Simulation summary

At the PET-MAD-S 1.6 (machine-learned potential) level, orthorhombic MoTi2CN2 in Imm2 shows an E<sub>form</sub> of -1.24 eV atom⁻¹.
According to MACE-MPA-0 (machine-learned potential), RuPtNiSi6 in P3m1 has an E<sub>form</sub> of -0.37 eV atom⁻¹.